First-principles data

r2SCAN+U predicts that a neutral O vacancy in NiNb2O6 in Pbcn (site 8d at 0.08 0.12 0.91, O-rich) has a defect formation energy of 5.92 eV.